DFT results

crystal	space group	system	method	remark	result
Ne	Fm-3m	Ne migration by the interstitial mechanism, path: the easiest	r2SCAN+rVV10 on a learned potential's paths	-	diffusion barrier 0.02 eV
Hg2CdZnS4	I-42m	In on Cd's site, in the growth that favours it most	r2SCAN with HSE06 band edges	-	formation energy in the +1 charge state with the Fermi level at the valence band maximum -1.07 eV; formation energy in the 0 charge state with the Fermi level at the valence band maximum 0.29 eV
PrCoSb<sub>2</sub>	No. 129	(101) facet, top layer Sb, then CoSb	r2SCAN meta-GGA	-	surface energy 0.83 J m-2
RbTiBr<sub>3</sub>	No. 2	(011) facet, top layer RbBr, then 2 Br	r2SCAN+U+rVV10	-	surface relaxation Δz of the outer Br atoms (relative to the slab center, outward positive) 0.03 Å; surface relaxation Δz of the outer Rb atoms (relative to the slab center, outward positive) -0.36 Å
Cd<sub>4</sub>Te<sub>3</sub>Se	No. 215	V<sub>Cd</sub>	HSE06 hybrid DFT	further charges may be stable	charge-state transition level (2+/0) referenced to the VBM 0.30 eV; charge-state transition level (2+/0) under the CBM 1.15 eV; charge-state transition level (0/2−) referenced to the VBM 0.60 eV; charge-state transition level (0/2−) under the CBM 0.84 eV
SrCaTi<sub>2</sub>O<sub>6</sub>	No. 26	(210) facet, top layer O, then O, O and SrCaTi<sub>2</sub>	r2SCAN meta-GGA	-	mean in-plane tensile surface stress 0.9 N/m
Ta<sub>0.75</sub>Nb<sub>1.25</sub>O<sub>5</sub>	No. 15	random-alloy phase	HSE06 hybrid DFT	-	computed band gap 4.25 eV
o-HfO<sub>2</sub>	No. 29	(Sr<sub>Hf</sub>–Al<sub>Hf</sub>) defect complex	PBE0	the host may rearrange around Al_Hf–Sr_Hf(+3); the host may rearrange around Al_Hf(+1); the host may rearrange around Sr_Hf(+2)	pair binding energy for Al<sub>Hf</sub><sup>+</sup> + Sr<sub>Hf</sub><sup>2+</sup> -> (Al<sub>Hf</sub>-Sr<sub>Hf</sub>)<sup>3+</sup> (> 0 is attractive) 0.82 eV
La<sub>4</sub>GeBiTe<sub>2</sub>	No. 10	(111) facet, top layer La, then La<sub>2</sub>GeBiTe<sub>2</sub>	r2SCAN+rVV10	-	surface relaxation Δz of the outer La atoms (relative to the slab center, outward positive) -0.24 Å
Ta<sub>2</sub>Sb<sub>2</sub>S<sub>7</sub>	No. 44	V<sub>S</sub>, site 4d at 0 0.31 0.18	r2SCAN+rVV10 with HSE06 band edges	further charges may be stable	charge-state transition level (0/2−) referenced to the VBM 0.65 eV; charge-state transition level (0/2−) under the CBM 0.00 eV
SrAu<sub>2</sub>Al<sub>2</sub>	No. 129	(001) facet, top layer a half-occupied layer of Sr, then Al and, on the other side, top layer a half-occupied layer of Sr, then Au	r2SCAN meta-GGA	-	average surface energy of the two slab faces 1.10 J m-2; mean direction-averaged surface stress (tensile positive) -0.3 N/m
Tm<sub>6</sub>ReO<sub>12</sub>	No. 148	(14-50) facet, top layer 2 O, then Tm<sub>6</sub>ReO<sub>8</sub>	r2SCAN meta-GGA	-	surface energy 1.49 J m-2
Be<sub>2</sub>SnGeP<sub>4</sub>	No. 82	-	r2SCAN meta-GGA	-	computed smallest same-k valence-to-conduction gap with SOC 1.42 eV
W<sub>3</sub>Mo	No. 123	(110) facet, top layer a half-occupied layer of WMo, then 2 W	r2SCAN meta-GGA	-	average surface energy of the two slab faces 4.10 J m-2; mean direction-averaged surface stress (tensile positive) 3.1 N/m
Ti<sub>5</sub>TaC<sub>4</sub>	No. 12	(001) facet, top layer a half-occupied layer of Ti, then Ti and C	r2SCAN meta-GGA	-	surface energy 2.28 J m-2
CaAlTaO<sub>5</sub>	No. 15	Li<sub>Ca</sub>	DD-RSH-CAM	-	charge-state transition level (0/−) referenced to the VBM 2.15 eV; charge-state transition level (0/−) under the CBM 5.12 eV
ThNBr	P4/nmm	Br on N's site	r2SCAN+rVV10 with HSE06 band edges	further charges may be stable	no. of unpaired electrons for defect charge +2 0.00; no. of unpaired electrons for defect charge +1 1
Li<sub>8</sub>SiO<sub>6</sub>	No. 185	(21-30) facet, top layer LiO (out of Li<sub>2</sub>O), then LiO (out of Li<sub>2</sub>O), Li (out of Li<sub>2</sub>O), Li<sub>3</sub>O<sub>3</sub>, Li (out of Li<sub>2</sub>O) and Li	r2SCAN meta-GGA	-	occupied surface-state level above the bulk VBM 0.55 eV; surface LUMO depth below the bulk conduction band minimum 1.85 eV; mean in-plane tensile surface stress 0.6 N/m
Y<sub>3</sub>Mg<sub>3</sub>IrPd<sub>2</sub>	No. 189	(0001) facet, top layer Y<sub>3</sub>Ir, then Mg<sub>3</sub>Pd<sub>2</sub> and, on the other side, top layer Mg<sub>3</sub>Pd<sub>2</sub>, then Y<sub>3</sub>Ir	r2SCAN meta-GGA	-	average surface energy of the two slab faces 1.19 J m-2; mean direction-averaged surface stress (tensile positive) 0.8 N/m
ErPdP	No. 62	(001) facet, top layer Pd, then P	r2SCAN meta-GGA	-	electron work function 3.77 eV
PrErH<sub>2</sub>Cl<sub>4</sub>	No. 187	O<sub>Cl</sub>, site 2i at 2/3 1/3 0.14	r2SCAN+rVV10 with HSE06 band edges	-	no. of unpaired electrons for defect charge +1 0.00; no. of unpaired electrons for defect charge 0 1; no. of unpaired electrons for defect charge -1 0.00
Sr3Al2Si2	Immm	(013) surface, ending in Sr over Al	r2SCAN meta-GGA	-	electron work function 2.22 eV
Ba<sub>2</sub>Sn<sub>0.611</sub>Zr<sub>0.389</sub>O<sub>4</sub>	No. 139	random-alloy phase	r2SCAN meta-GGA	-	mean Sn–O NN distance 2.08 Å; mean Zr–O NN distance 2.10 Å
SrCa<sub>3</sub>Te<sub>4</sub>	No. 65	V<sub>Te</sub>, site 4i at 0 0.25 0	r2SCAN+rVV10 with HSE06 band edges	further charges may be stable	charge-state transition level (2+/+) referenced to the VBM 1.06 eV; charge-state transition level (2+/+) under the CBM 1.26 eV; charge-state transition level (+/0) referenced to the VBM 1.94 eV; charge-state transition level (+/0) under the CBM 0.37 eV
Sr3CaHf4O12	Pm	Li on Sr's site, site 1a at 0.48 0 0.51	HSE06 hybrid DFT	-	charge-state transition level (+/−) referenced to the VBM 0.80 eV; charge-state transition level (+/−) under the CBM 5.11 eV
Ga<sub>2</sub>TeSe<sub>4</sub>	No. 87	V<sub>Ga</sub>	r2SCAN+rVV10 with HSE06 band edges	further charges may be stable	ZPL (e⁻ capture at q = -2) 1.45 eV; relaxation energy for electron capture in charge state -2 0.12 eV; luminescence peak if a centre of charge -2 captures an electron radiatively 1.33 eV; luminescence band width at 300 K for capture of an electron by the defect with charge -2 0.18 eV
SrSnV2O8	C2/c	N on O's site, site 8f at 0.23 0.23 0.21	DD-RSH-CAM	-	charge-state transition level (3+/2+) referenced to the VBM 1.24 eV; charge-state transition level (3+/2+) under the CBM 5.65 eV; charge-state transition level (0/−) referenced to the VBM 3.77 eV; charge-state transition level (0/−) under the CBM 3.11 eV
HfV<sub>2</sub>O<sub>6</sub>	No. 12	(001) facet, top layer O, then V, from the bulk band edges	HSE06 hybrid DFT	-	electron affinity χ 3.54 eV
Sb<sub>4</sub>Se<sub>3</sub>S<sub>3</sub>	No. 26	self-trapped hole polaron	r2SCAN+rVV10	no self-trapped carrier was found	polaron self-trapping energy 0.00 eV
rutile SnO<sub>2</sub>	-	(V<sub>Sn</sub>–Ta<sub>Sn</sub>) defect complex	HSE06 hybrid DFT	the host may rearrange around Ta_Sn–v_Sn(0); Ta_Sn–v_Sn can rearrange into a lower defect; the host may rearrange around v_Sn(-1); v_Sn can rearrange into a lower defect	pair binding energy for Ta<sub>Sn</sub><sup>+</sup> + V<sub>Sn</sub><sup>-</sup> -> (Ta<sub>Sn</sub>-V<sub>Sn</sub>)<sup>0</sup> (> 0 is attractive) 2.06 eV
CuAu-ordered GaAlN2	P-4m2	(001) surface, ending in half a plane of Ga over N, from the bulk band edges	HSE06 hybrid DFT	-	valence band maximum below the vacuum level 5.12 eV
NbMo<sub>4</sub>	No. 12	(110) facet, top layer Mo, then Mo and Nb	r2SCAN meta-GGA	-	electron work function 4.21 eV